Simulation summary

- otherwise H-terminated Si(110), loss peak (mostly the symmetric Ge-H stretch of GeH3 bonded to Si) in the infrared difference spectrum (after less before, reacting groups only, field normal to the surface, 20 cm-1 line width) of the step GeH3* → GeH* + H2(g) (at two bonded surface atoms (Si-GeH3 and Si-H)), 1.3 nm² cell: r2SCAN+rVV10 (remark: not checked against measurements; this method's intensities are noisy on Si and Ge, and weak ones by twofold or more; the product may have lower forms) infrared intensity lost (per cell, as that of one line of the same height) 45 km/mol
- a-SiO$_2$ (4.1 OH/nm²), loss peak (mostly the O-H stretch of weakly hydrogen-bonded OH bonded to Si; the higher in wavenumber of 2 such) in the infrared difference spectrum (after less before, reacting groups only, field normal to the surface, 20 cm-1 line width) of the step O-H* + O-MoCl4* → (O)2MoCl3* + HCl (earlier: MoCl5 binds at O-H and loses Cl as HCl), 1.5 nm² cell: r2SCAN+rVV10 (remark: not checked against measurements; one small patch, and a learned potential made the glass; the product may have lower forms) infrared intensity lost (per cell, as that of one line of the same height) 82 km/mol
- β-Si3N4(0001) with 6.0 NH2 and 6.0 NH per nm², loss peak (mostly the N-H stretch of weakly hydrogen-bonded NH bonded to two Si) in the infrared difference spectrum (after less before, reacting groups only, field normal to the surface, 20 cm-1 line width) of the step N-H* + SiH2I2 → N-SiH2I* + HI, 1.5 nm² cell: r2SCAN+rVV10 (remark: not checked against measurements; the product may have lower forms) infrared intensity lost (per cell, as that of one line of the same height) 22 km/mol
- hydroxylated α-Al2O3(0001), with 15.3 bridging OH per nm², loss peak (mostly the O-H stretch of hydrogen-bonded OH bonded to two Al; the higher in wavenumber of 2 such) in the infrared difference spectrum (after less before, reacting groups only, field normal to the surface, 20 cm-1 line width) of the step O-H* + O-MoF5* → (O)2MoF4* + HF (earlier: MoF6 binds at O-H and loses F as HF), 1.4 nm² cell: r2SCAN+rVV10 (remark: not checked against measurements; the product may have lower forms) infrared intensity lost (per cell, as that of one line of the same height) 62 km/mol
- hydroxylated ($\bar{1}$11) surface of monoclinic ZrO$_2$ with 4.5 bridging OH groups per nm², loss peak (mostly the O-H stretch of OH bonded to two Zr; the higher in wavenumber of 2 such) in the infrared difference spectrum (after less before, reacting groups only, field normal to the surface, 20 cm-1 line width) of the step O-H* + MoO2Cl2 → O-MoO2Cl* + HCl, 1.3 nm² cell: r2SCAN+rVV10 (remark: not checked against measurements; the product may have lower forms) infrared intensity lost (per cell, as that of one line of the same height) 18 km/mol
- otherwise bare Ge(001)-2×1, loss peak (mostly the Ge-H stretch of GeH bonded to three Ge) in the infrared difference spectrum (after less before, reacting groups only, field normal to the surface, 20 cm-1 line width) of the step I* + H* → HI(g) (at facing atoms of two dimer rows (Ge-I and Ge-H)), 2.6 nm² cell: r2SCAN+rVV10 (remark: not checked against measurements; this method's intensities are noisy on Si and Ge, and weak ones by twofold or more; the product may have lower forms) infrared intensity lost (per cell, as that of one line of the same height) 16 km/mol
- bare Ru(0001), loss peak (mostly the antisymmetric C-H stretch of CH3 bonded to C) in the infrared difference spectrum (after less before, reacting groups only, field normal to the surface, 20 cm-1 line width) of the step Et* + H* → C2H6 (earlier: C2H6 dissociates at a bond to H), 1.0 nm² cell: r2SCAN+rVV10 (remark: not checked against measurements; the product may have lower forms) infrared intensity lost (per cell, as that of one line of the same height) 7.4 km/mol
- hydroxylated monoclinic HfO2(001), with 7.6 bridging OH per nm², loss peak (mostly the bend of OH bonded to two Hf) in the infrared difference spectrum (after less before, reacting groups only, field normal to the surface, 20 cm-1 line width) of the step O-H* + HfCl4 → O-HfCl3* + HCl, 1.1 nm² cell: r2SCAN+rVV10 (remark: not checked against measurements; the product may have lower forms) infrared intensity lost (per cell, as that of one line of the same height) 2.9 km/mol